crystal  symmetry  case  theory  result
InAl5  Pmmm  on the lattice of AgAl5  AM05  density of states within about 0.2 eV of the Fermi level 0.377 states/eV per atom
Co₃PtN  Pm-3m  +2% biaxial strain in the (001) plane  DFT-r2SCAN  density of states within about 0.2 eV of the Fermi level 0.748 states/eV per atom; spin polarisation near the Fermi level -78.55 %; largest spin moment on one atom 1.810 μB; energy relative to the unstrained cell 10.59 meV/atom; mean in-plane stress, positive in tension 7.447 GPa
BaPdGe₃  I4mm  -1% uniaxial strain along [110]  DFT (LDA)  density of states within about 0.2 eV of the Fermi level 0.367 states/eV per atom; energy relative to the unstrained cell 0.683 meV/atom; uniaxial stress, positive in tension -1.022 GPa
IrSnTe4  C2/m  +1.5% uniaxial strain along [001]  rev-vdW-DF2  density of states within about 0.2 eV of the Fermi level 0.468 states/eV per atom
Hf2PbC  P63/mmc  -  DFT-HSE06  density of states within about 0.2 eV of the Fermi level 0.319 states/eV per atom
CaCdAg₄  F-43m  -  DFT-HSE06  density of states within about 0.2 eV of the Fermi level 0.445 states/eV per atom
Lu₄SnN₂S  P-6m2  -  DFT-HSE06  density of states within about 0.2 eV of the Fermi level 0.246 states/eV per atom
Au₃SF₂  Immm  +2.4% uniaxial strain along [100]  r²SCAN+D3(BJ)-ATM  density of states within about 0.2 eV of the Fermi level 0.218 states/eV per atom; energy relative to the unstrained cell 2.047 meV/atom; uniaxial stress, positive in tension 1.707 GPa
Y₂InSi  Amm2  -  r²SCAN+rVV10  density of states within about 0.2 eV of the Fermi level 0.624 states/eV per atom
Cu₅In  C2/m  +1.5% biaxial strain in the (001) plane  DFT (LDA)  density of states within about 0.2 eV of the Fermi level 0.292 states/eV per atom; energy relative to the unstrained cell 5.144 meV/atom; mean in-plane stress, positive in tension 4.131 GPa
Nb₅Ga  P2/m  -0.75% uniaxial strain along [100]  DFT (LDA)  density of states within about 0.2 eV of the Fermi level 0.889 states/eV per atom
cubic Mn₂RuSn  F-43m  -1.5% biaxial strain in the (111) plane, other dimensions held  DFT-r2SCAN  density of states within about 0.2 eV of the Fermi level 0.329 states/eV per atom; mean Fermi velocity 4.791 10⁵ m/s; spin polarisation near the Fermi level 58.65 %; largest spin moment on one atom 3.964 μB; energy relative to the unstrained cell 8.485 meV/atom; mean in-plane stress, positive in tension -6.030 GPa